Calculated properties

TiCr$_2$S$_6$ [C2/m, No. 12]; rVV10; net moment 0.48 μB per atom
HfZrCN [P3m1, No. 156], neutral missing Zr atom (next to 3 C and 3 N), relative to the pure elements, supercell of 32 atoms; PET-MAD-S 1.6 (machine-learned potential); defect formation energy 6.47 eV
Pt$_5$Pd$_3$(110) surface [P4/mmm, No. 123], 9.8 Å thin film; r2SCAN+rVV10 (remark: doubtful: it includes the strain energy of another functional's geometry); surface energy 2.37 J/m²
YSc$_2$In$_3$N$_6$ [P4/mmm, No. 123], substitutional Zr on the Y site, 1 of 4 replaced; DFT-HSE06 (remark: doubtful); calculated widest gap near the Fermi level 0.928 eV
Mn2FeAl [F-43m], neutral Al-on-Mn antisite (next to 4 Fe and 4 Mn), 32-atom cell, from the pure elements; DFT-r2SCAN; defect formation energy -1.16 eV
Ga3Al5P5As3 [Cm], Si substituting for Ga (site 3 of 3), 1 in 6; DFT (LDA); substitution energy 1.27 eV
Ga$_2$NP(010) surface [Cm, No. 8], 3.5 Å thin film; DFT-PBEsol; calculated smallest direct gap 2.566 eV
MgCuP(10-10) surface [P6$_3$mc, No. 186], 3.4 Å thin film; PET-OMat-S (machine-learned potential); surface energy 1.01 J/m²
Zr$_2$TaTe$_6$ [C2/m, No. 12], ultrathin sheet, 2-layer-thick film; rev-vdW-DF2; density of states within about 0.2 eV of the Fermi level 0.485 states/eV per atom
Bi$_2$Sb$_2$S$_3$Te$_3$, substitutional Pb on the Bi site in a sheet, 1 of 4 replaced; DFT-PBEsol (remark: doubtful); substitution energy 0.20 eV
ordered Hf$_{0.5}$Zr$_{0.5}$Ir$_3$ [P4/mmm, No. 123], substitutional vanadium on the Zr site, 1 of 4 replaced; OFR2; density of states within about 0.4 eV of the Fermi level 0.704 states/eV per atom
CoRh$_2$Pd$_{12}$ [C2/m, No. 12]; SevenNet-0 (machine-learned potential); transverse speed of sound in a polycrystal 2.062 km/s; elastic Debye temperature 280.4 K
HfTaAu [P4/nmm, No. 129]; mBEEF; density of states within about 0.2 eV of the Fermi level 0.793 states/eV per atom
TiWP$_2$(10-10) surface [P-3m1, No. 164], 11.0 Å thin film; DFT-PBEsol; work function 4.67 eV
RhCo(10-10) surface [P-3m1, No. 164], 9.0 Å thin film; DFT (LDA); net moment 0.85 μB per atom
InGaSe3 [C2/m]; PET-OMat-S+D3(BJ) (machine-learned potential); volume 26.1 Å³ per atom
La4Sb3Bi [I4/mmm], Te substituting for Sb (site 2 of 2), 1 in 12; DFT-r2SCAN; density of states within about 0.4 eV of the Fermi level 0.164 states/eV per atom
L12 Pt$_3$Sn(311) surface, 7.2 Å thin film; DFT-HSE06; work function 4.98 eV
rock-salt indium mononitride, substitutional Ag on the In site, 1 of 16 replaced; DFT-r2SCAN; substitution energy 3.21 eV
MoAl$_4$(100) surface [I4/m, No. 87], 13.1 Å thin film; TM; calculated band gap 0.00 eV
D019 Co$_3$Pt(0001) surface, 8.2 Å thin film; CHGNet 0.3.0 (machine-learned potential); surface energy 1.14 J/m²
Sr$_3$Bi$_2$ (tristrontium dibismuthide) [P-3m1, No. 164], (11-20)-oriented surface, 8.4 Å thin film; DFT-r2SCAN; calculated band gap 0.49 eV
FeCo4 [P-3m1], (10-10) surface, 8.5 Å film; DFT-HSE06; work function 4.58 eV
chalcopyrite zinc tin diphosphide [I-42d, No. 122], substitutional Pd on the Sn site, 1 of 8 replaced; DFT-HSE06; calculated widest gap near the Fermi level 0.893 eV; calculated gap between filled and empty levels 0.000 eV [measured: undoped ZnSnP2 (I-42d): band gap 1.66 eV]